First-principles data

Compound	System	Functional	Remark	Result
a 6-layer stack of WSe2 in AbA BcB AbA CaC AbA BcB stacking	sites lettered from the bottom, anions in capitals	rev-vdW-DF2	not checked against measurements; sensitive to the choice of valence shells	Δz between the facing atomic planes of layers 1 and 2 (bottom layer = 1) 3.183 Å; Δz between the facing atomic planes of layers 2 and 3 (bottom layer = 1) 3.182 Å; Δz between the facing atomic planes of layers 3 and 4 (bottom layer = 1) 3.185 Å; Δz between the facing atomic planes of layers 4 and 5 (bottom layer = 1) 3.183 Å; Δz between the facing atomic planes of layers 5 and 6 (bottom layer = 1) 3.183 Å
4L GaS (AbbA/BccB/CbbC/BaaB)	stacking written from the bottom layer up, anion sites capitalized	r2SCAN+rVV10	-	Δz between the facing atomic planes of layers 1 and 2 (bottom layer = 1) 3.184 Å; Δz between the facing atomic planes of layers 2 and 3 (bottom layer = 1) 3.202 Å; Δz between the facing atomic planes of layers 3 and 4 (bottom layer = 1) 3.185 Å